First-principles data

[rev-vdW-DF2] clean (100) surface of copper, band of the antisymmetric deformation of CH3 bonded to N (3 modes per cell) at the reacting site after the step SiMe3(NMe2) → SiMe3* + NMe2*, 1.0 nm² supercell (remark: not checked against measurements; the product may have lower forms): IIR per cell (E ⊥ surface) = 2.3 km/mol
[transition-state theory on HSE06-D3(BJ)//r2SCAN+rVV10] clean InN(0001)-2×2 with In adatoms, reaction C3H8(g) → CH(CH3)2* + H* (dissociative adsorption; CH(CH3)2 goes to the In adatom and H to the In rest atom) at an adatom and the nearest rest atom (bare In and bare In), 1.30 nm² cell (remark: r2SCAN+rVV10 missed its lab check on barriers; its electronic state is in doubt; the path was followed in a higher electronic state; the surface has already gained unpaired spins): log10(k/s⁻¹) from the adsorbed state at 400 °C = -1.0, log10(k/s⁻¹) from the adsorbed state at 550 °C = 1.3, log10(k/s⁻¹) from the adsorbed state at 700 °C = 3.0
[DFT (PBEsol)] Co [P63/mmc, No. 194], freestanding 2.38-nm-thick (0001)-oriented thin film, 12-layer slab (remark: this method missed its lab check on elements' work functions): work function = 5.13 eV
[optB88-vdW//rev-vdW-DF2] SiH4* → SiH3* + H* on I-precovered, Si-terminated NbSi2(10-12) (5.2 I/nm²), 1.53 nm² surface supercell (remark: the same calculation in rev-vdW-DF2 missed its lab check on clean surfaces' barriers; the surface itself rearranges; the layer rearranges into a higher form than its reference, and a lower one may exist): transition-state energy referenced to the vapor-phase reactant = -0.01 eV, difference in gas-referenced transition-state energy between the covered and clean surfaces (covered − clean) = 0.62 eV
[r2SCAN meta-GGA] InP [F-43m], Al on In's site at the In core of the 90° Shockley partial, Burgers vector 1/6⟨112⟩, line along ⟨110⟩, glide plane (111), core structure: glide set, with the double-period reconstruction, one defect per 16.7 Å of line (remark: this method missed its lab check in Si): binding energy to the dislocation (positive = attractive) at a Fermi level 0.54 eV above the VBM = 0.18 eV, binding energy to the dislocation (positive = attractive) at a Fermi level 1.03 eV above the VBM = 0.16 eV
[r2SCAN+rVV10] fluorinated α-Al2O3(0001) with 10.2 F/nm², top Al atom (originally bonded to 3 F and 3 O) carrying 1 NH2 (the surface has 1 F fewer), restructured surface, 1.37 nm² supercell (remark: the surface has many rebuilt forms, and lower ones may exist): Bader charge of the Al atom = 2.60 e, Σq_Bader over the ligands = -0.78 e, displacement of the Al atom away from the surface = 0.04 Å, bond length from the Al atom to its nearest bonded surface atom = 1.75 Å, remaining back-bond count of the Al atom to the surface = 5
[HSE06 hybrid DFT] monoclinic ZrO2 [P21/c], N on O's site next to Ti on Zr's site, charge +2, spin 1/2, on the O site with 3 Zr at a mean 2.09 Å, about C1 symmetry, nucleus: Ti with 6 O at 1.92 to 2.28 Å and 1 N at 2.02 Å, part of the defect, 2.02 Å from the atom with the most spin (remark: transition-metal guests' couplings missed their lab check; much of the isotropic part may be the PAW potential's error; the orbital term is left out, and may be large): isotropic part of the ⁴⁷Ti hyperfine tensor = 1.19 MHz
[optB88-vdW//rev-vdW-DF2] conversion of the ring species cyclo[CH(CH2CH3)CH2CH2CH2CH2]* to cyclo[C(CH2CH3)CH2CH2CH2CH2]* with release of H* onto Co/Si-terminated CoSi2(110) (remark: the same calculation in rev-vdW-DF2 missed its lab check): Ea from the adsorbed reactant = 1.34 eV, transition-state energy referenced to the vapor-phase reactant = 0.53 eV
[r2SCAN meta-GGA] Zn2SnO4 (P4122) with Ta on 12.5% of the Sn sites (1.5×10²¹ cm⁻³), periodic array of neutral dopants, at the undoped r2SCAN lattice, no spin-orbit coupling (remark: not checked against measurements): doping-induced valence band edge shift (aligned at the host cores) = -0.076 eV, band-unfolding weight of the VBM state = 97 %, Ta-projected weight of the valence-band edge = 0.1 %, doping-induced conduction band edge shift (aligned at the host cores) = 0.079 eV, unfolded spectral weight of the conduction band minimum = 97 %, Ta contribution to the conduction band minimum = 1.0 %
[ωB97X-D3(BJ)] pre-reactive complex for the protonolysis reaction Nb(NH2)3Cl2 + NH3 → Nb(NH2)4Cl + HCl in the gas phase, singlet spin state: Nb-Cl internuclear distance for the bond broken in going from reactants to products = 2.43 Å, Mayer bond order (MBO) of the Nb–Cl bond cleaved during the reaction = 0.90, H-N internuclear distance for the bond broken in going from reactants to products = 1.02 Å, Mayer bond order (MBO) of the H–N bond cleaved during the reaction = 0.96, r_Nb–N (bond formed during the reaction) = 2.37 Å, MBO(Nb–N) for the bond formed during the reaction = 0.39
[optB86b-vdW on r2SCAN geometries] WC [P-6m2, No. 187], vacancy-mediated migration of In, substituting for W, as a complex with a vacant W site (remark: the same calculation in r2SCAN missed its lab check): extrinsic diffusion activation energy (fixed vacancy concentration) = 3.27 eV
[DFT (PBEsol)] single-layer AgAlP2Se6 with the CuInP2S6 structure, relaxed from a polar start, dipole pointing up (remark: the same calculation in r2SCAN+rVV10 missed its lab check; it has no polar well): mobile-cation height above the midplane = 0.000 Å
[ωB97M-V//ωB97X-D3(BJ)] gas-phase dissociation MoCl2(NCMe)2⁻ (rearranged) → MoCl(NCMe)2 + Cl⁻, NCMe: acetonitrile (remark: not checked against measurements; the ion may have a lower form): E_diss at 0 K = 1.31 eV
[RPBE//r2SCAN+rVV10] (110) NiF2 surface, reaction Ni* + 2 F* + SiI4(g) → Ni vacancy + NiFI(g) + SiFI3(g) at a top Ni atom (originally bonded to 5 F), surface unit cell of 1.20 nm² (remark: r2SCAN+rVV10 missed its lab check on which materials etch): overall reaction energy, normalized per atom removed = 1.41 eV
[DD-PBE0 on HSE06 geometries] AlN, Ca_Al-Li_Al pair, charge -2, spin 1/2, about Cs symmetry, nucleus: Al with 4 N at 1.86 to 1.90 Å, 4.5 Å from the atom with the most spin, mean of 2 alike: ²⁷Al nuclear quadrupole coupling constant (NQCC) = 2.99 MHz, N↑ − N↓ in the atom's Voronoi cell = 0.003 electrons
[binary-encounter-Bethe (BEB) theory on G0W0 levels//ωB97X-D3(BJ)] gaseous SnFBr2, name: dibromofluorotin (remark: not checked against measurements): total ionisation cross section σ_ion for 10 eV electrons = 0.0209 Å², total ionisation cross section σ_ion for 12 eV electrons = 0.458 Å², total ionisation cross section σ_ion for 15 eV electrons = 2.43 Å², total ionisation cross section σ_ion for 20 eV electrons = 5.65 Å², total ionisation cross section σ_ion for 30 eV electrons = 9.65 Å², total ionisation cross section σ_ion for 50 eV electrons = 12.5 Å²